{"compound": "Al2Au2Ce", "space_group": "P4/nmm", "system": "(101) facet", "method": "r2SCAN meta-GGA", "work function [eV]": 3.19}
{"compound": "CuMg3O4", "space_group": "I4/mmm", "method": "r2SCAN meta-GGA", "density [g/cm³]": 4.51, "energy above competing phases [meV/atom]": 44, "cohesive energy [eV/atom]": 4.93}